Simulation summary

Within PBEsol+DMFT, V4GeSiN2 (P-6m2) is found to have a largest long-lived d-shell local moment in the paramagnetic state of 0.312 Bohr magnetons and a largest instantaneous d-electron local moment of 1.843 Bohr magnetons.

Within PBEsol+DMFT, a neutral Ni monovacancy (V(Ni)) (site 1 of 3) in nickel oxide (Ni5O8) (#12) (periodic cell with 26 atoms) (remark: not the ground state) is found to have a largest long-lived d-shell local moment in the paramagnetic state of 1.314 Bohr magnetons and a largest instantaneous d-electron local moment of 1.639 Bohr magnetons.

Within PBEsol+DMFT, the (110) intermetallic Fe3Co2Pd surface (#123) (t_film = 3.8 Å) is found to have a largest long-lived d-shell local moment in the paramagnetic state of 2.759 Bohr magnetons and a largest instantaneous d-electron local moment of 2.899 Bohr magnetons.

Within PBEsol+DMFT, a Rb-for-Ba substitution (Rb(Ba)) in barium lanthanum ruthenium oxide (Ba2LaRuO6) (#148) (1/6 substitution) (remark: not the ground state) is found to have a largest long-lived d-shell local moment in the paramagnetic state of 2.320 Bohr magnetons and a largest instantaneous d-electron local moment of 2.655 Bohr magnetons.

Within PBEsol+DMFT, Cu3P2O8 (#146) (remark: not the ground state) is found to have a largest long-lived d-shell local moment in the paramagnetic state of 0.904 Bohr magnetons and a largest instantaneous d-electron local moment of 0.957 Bohr magnetons.

Within PBEsol+DMFT, a neutral Se interstitial in WMo2VSe8 (P3m1) (36-atom cell) is found to have a largest long-lived d-shell local moment in the paramagnetic state of 0.586 Bohr magnetons and a largest instantaneous d-electron local moment of 1.893 Bohr magnetons.

Within PBEsol+DMFT, tungsten chromium nitride (W5Cr3N8) (#156) is found to have a largest long-lived d-shell local moment in the paramagnetic state of 1.928 Bohr magnetons and a largest instantaneous d-electron local moment of 2.487 Bohr magnetons.

Within PBEsol+DMFT, a vanadium-for-Sn substitution in CdSnPSb (#24) (1/8 substitution) is found to have a largest long-lived d-shell local moment in the paramagnetic state of 1.904 Bohr magnetons and a largest instantaneous d-electron local moment of 2.513 Bohr magnetons.

the (100) intermetallic MnFeSn4 surface (#97) (t_film = 9.7 Å) was studied in PBEsol+DMFT, where its largest long-lived d-shell local moment in the paramagnetic state equals 3.201 Bohr magnetons and its largest instantaneous d-electron local moment equals 3.404 Bohr magnetons.

A Ga-for-Mn substitution (Ga(Mn)) in full-Heusler MnCo2Al (1/8 substitution) was studied in PBEsol+DMFT, where its largest long-lived d-shell local moment in the paramagnetic state equals 3.279 Bohr magnetons and its largest instantaneous d-electron local moment equals 3.493 Bohr magnetons.

Within PBEsol+DMFT, a neutral H interstitial in Mn5BGe3 (P63/mcm) (36-atom cell) is found to have a largest long-lived d-shell local moment in the paramagnetic state of 2.086 Bohr magnetons and a largest instantaneous d-electron local moment of 2.691 Bohr magnetons.

A Nb-for-Sc substitution (Nb(Sc)) in intermetallic ScFe4Ga (#216) (1/4 substitution) was studied in PBEsol+DMFT, where its largest long-lived d-shell local moment in the paramagnetic state equals 1.442 Bohr magnetons and its largest instantaneous d-electron local moment equals 2.199 Bohr magnetons.

HfMnInS3 (Cmcm) was studied in PBEsol+DMFT (remark: not the ground state), where its largest long-lived d-shell local moment in the paramagnetic state equals 3.757 Bohr magnetons and its largest instantaneous d-electron local moment equals 3.869 Bohr magnetons.

Within PBEsol+DMFT, tantalum iron germanide (TaFeGe) (#62) is found to have a largest long-lived d-shell local moment in the paramagnetic state of 0.351 Bohr magnetons, a largest instantaneous d-electron local moment of 1.758 Bohr magnetons and a quasiparticle mass renormalisation of 1.352.

A neutral Pd vacancy (site 2 of 5) in CrPd14Te (P4/mmm) (32-atom cell) was studied in PBEsol+DMFT, where its largest long-lived d-shell local moment in the paramagnetic state equals 4.431 Bohr magnetons and its largest instantaneous d-electron local moment equals 4.503 Bohr magnetons.

Pd (#225) was studied in PBEsol+DMFT, where its largest long-lived d-shell local moment in the paramagnetic state equals 0.132 Bohr magnetons and its largest instantaneous d-electron local moment equals 0.735 Bohr magnetons.